* AgO<sub>8</sub>PdS<sub>2</sub> (P-1): DFT (r2SCAN) number of electrons in occupied 2p states per O atom 4.8, occupied O 2p band center relative to the valence band maximum -3.97 eV
* Br<sub>8</sub>CsPb<sub>2</sub>V (P-1): r2SCAN+U+rVV10 electric field gradient V<sub>zz</sub> at V -8.55 ×10²¹ V/m², EFG asymmetry parameter η at the V site 0.05, magnitude of the V quadrupole coupling constant 10.7 MHz, highest nuclear quadrupole resonance frequency of vanadium 2.30 MHz
* Ba<sub>4</sub>P<sub>2</sub>Se (I4<sub>1</sub>/amd): r2SCAN+rVV10 formation energy from the elements -1.50 eV per atom
* At<sub>2</sub>InTl (R-3m): r2SCAN+rVV10 number of electrons in occupied 5p states per In atom 1.0, occupied In 5p band center relative to the valence band maximum -3.47 eV, number of electrons in occupied 6p states per At atom 5.1, occupied At 6p band center relative to the valence band maximum -2.32 eV
* CdF<sub>8</sub>LiZn<sub>2</sub> (C2/m): DFT (r2SCAN) atomic volume 11.9 Å^3/atom
* Nb<sub>2</sub>Ni<sub>3</sub>Pt<sub>4</sub> (C2/m): DFT (r2SCAN) average interband dielectric loss factor ε″ over the 800–2500 nm band 43
* Al<sub>2</sub>La<sub>2</sub>Ni<sub>15</sub> (R-3m): DFT (r2SCAN) formation energy from the elements -0.24 eV per atom
* CoFS (P2/m): DFT (r2SCAN) atomic volume 13.4 Å^3/atom
* CuAuAl (Ama2): DFT (r2SCAN) density of states at the Fermi level with spin-orbit coupling 0.26 per eV per atom
* FeIr<sub>2</sub>Ni (I4/mmm): hybrid DFT (HSE06) computed VBM–CBM gap 0.00 eV
* NbOI<sub>2</sub> (niobium oxide diiodide) (C2): r2SCAN+rVV10 hydrostatic pressure coefficient of the energy gap -54.4 meV/GPa, computed derivative of the band gap with respect to ln V 1.30 eV, computed change in the smallest direct energy gap per unit volumetric strain 1.31 eV, K 23.9 GPa
* AgSSbSe (R3m): r2SCAN+rVV10 hole effective mass in the ab plane 0.22 m₀, c-axis hole effective mass 8.3 m₀
* AlAu (P2<sub>1</sub>/m): DFT (r2SCAN) G 40.0 GPa, elastic modulus 108 GPa, Poisson's ratio (μ) 0.35, density ρ 10.9 g/cc, K 109 GPa, universal anisotropy index (5G_V/G<sub>R</sub> + K<sub>V</sub>/K<sub>R</sub> − 6) 2.9; vs experimental value: density 11 g/cm³ (distorted MnP (B31) type, X-ray density, Guinier X-ray diffraction)
* GeNiTe<sub>4</sub> (P2/m): r2SCAN+rVV10 interband contribution to ε<sub>2</sub> at 0.5 eV 41, interband contribution to ε<sub>2</sub> at 0.75 eV 38, interband contribution to ε<sub>2</sub> at 1 eV 34, interband contribution to ε<sub>2</sub> at 1.25 eV 37, interband contribution to ε<sub>2</sub> at 1.5 eV 29, interband contribution to ε<sub>2</sub> at 2 eV 15
* O<sub>7</sub>UY<sub>3</sub> (Cmcm): r2SCAN+U electron DOS mass m<sub>de</sub> 3.8 m₀, N<sub>C</sub> (300 K) 1.8e+20 per cm³, spacing of the two lowest conduction bands in the spin channel of the CBM 0.01 eV, energy offset to the CBM of the other spin channel 0.07 eV, effective hole mass 16 m₀, m*<sub>DOS</sub>,h 10 m₀
* O<sub>12</sub>VY<sub>6</sub> (R-3): DFT (r2SCAN) NN V–O separation 1.91 angstrom, NN Y–O separation 2.19 angstrom
* V3AuN (Pm-3m): DFT (r2SCAN) number of electrons in occupied 3d states per V atom 3.8, DOS-weighted average of E − E<sub>F</sub> over occupied V 3d states -2.17 eV, number of electrons in occupied 5d states per Au atom 9.5, DOS-weighted average of E − E<sub>F</sub> over occupied Au 5d states -5.48 eV, number of electrons in occupied 2p states per N atom 4.2, DOS-weighted average of E − E<sub>F</sub> over occupied N 2p states -6.00 eV
* CrF<sub>6</sub>Pb<sub>2</sub> (P-1): r2SCAN+U atomic volume 14.6 Å^3/atom
* K3PdF6 (P21/c): DFT (r2SCAN) electron DOS mass m<sub>de</sub> 7.7 m₀, N<sub>C</sub> (300 K) 5.4e+20 per cm³, spacing of the two lowest conduction bands in the spin channel of the CBM 0.00 eV, energy offset to the CBM of the other spin channel 0.54 eV, effective hole mass 13 m₀, m*<sub>DOS</sub>,h 12 m₀
* Cl<sub>5</sub>KMgZn (C2/c): r2SCAN+rVV10 splitting of the top two valence bands 0.00 eV
* Pt<sub>4</sub>Sn<sub>3</sub>Sr<sub>2</sub>Zr (P-4m2): DFT (r2SCAN) absorption cross section per unit volume of a small sphere in water from 400 to 700 nm 19 μm²/μm³, absorption cross section per unit volume of a small sphere in water from 700 to 1350 nm 8.0 μm²/μm³
* ThZn<sub>4</sub> (I4/mmm): DFT (r2SCAN) electronic DOS at the Fermi energy 0.43 per eV per atom
* Ag2SbSiTe4 (Fmm2): r2SCAN+rVV10 elastic stiffness constant C<sub>44</sub> 11.5 GPa, elastic stiffness constant C<sub>55</sub> 15.2 GPa, elastic stiffness constant C<sub>66</sub> 11.5 GPa
* Au<sub>2</sub>InMgSr (I-4m2): DFT (r2SCAN) magnitude of the Mg quadrupole coupling constant 0.239 MHz, highest nuclear quadrupole resonance frequency of magnesium 0.072 MHz, electric field gradient V<sub>zz</sub> at In -3.06 ×10²¹ V/m², EFG asymmetry parameter η at the In site 0.00, magnitude of the In quadrupole coupling constant 57.2 MHz, highest nuclear quadrupole resonance frequency of indium 9.53 MHz
* AuPd<sub>3</sub>Te<sub>6</sub> (R3): r2SCAN+rVV10 free-carrier plasma frequency 3.57 eV, Fermi-surface rms average of v<sub>F</sub> 4.98 ×10⁵ m/s, ρλ 20.7 ×10⁻¹⁶ Ω m², ħω_p,min 3.42 eV, maximum plasma frequency 3.64 eV, resistivity–mean free path product along the best axis 19.8 ×10⁻¹⁶ Ω m²
* VMnSb (F-43m): DFT (r2SCAN) optical reflectivity R at 450 nm 44 %, optical reflectivity R at 550 nm 38 %, optical reflectivity R at 633 nm 43 %, optical reflectivity R at 650 nm 44 %
* Cs<sub>2</sub>O<sub>8</sub>P<sub>2</sub>V (Pnma): r2SCAN+U valence band edge splitting ΔE<sub>v</sub> between spin channels 1.46 eV, opposite-spin CBM relative to the overall CBM 0.71 eV
* B<sub>12</sub>H<sub>12</sub>Pb (P31c): r2SCAN+SOC magnitude of the valence-band spin splitting 0.00 meV, magnitude of the conduction-band spin splitting 37 meV
* HfReSi (P-62m): DFT (r2SCAN) average interband dielectric loss factor ε″ over the 800–2500 nm band 13
* Ca<sub>3</sub>Na<sub>2</sub>O<sub>9</sub>Ta<sub>2</sub> (R32): DFT (r2SCAN) electric field gradient V<sub>zz</sub> at Na 0.30 ×10²¹ V/m², EFG asymmetry parameter η at the Na site 0.00, magnitude of the Na quadrupole coupling constant 0.748 MHz, highest nuclear quadrupole resonance frequency of sodium 0.374 MHz, electric field gradient V<sub>zz</sub> at Ta -24.3 ×10²¹ V/m², EFG asymmetry parameter η at the Ta site 0.00
* Cs<sub>2</sub>LiSe<sub>4</sub>V (Fddd): r2SCAN+rVV10 shifted to the HSE06 gap real part of the refractive index for E ∥ a at 589 nm 2.98, n (E ∥ b, λ = 589 nm) 2.67, refractive index n<sub>c</sub> at 589 nm 2.55
* Al<sub>2</sub>S<sub>3</sub>SeZn (P1): DFT (r2SCAN) computed direct band gap 3.44 eV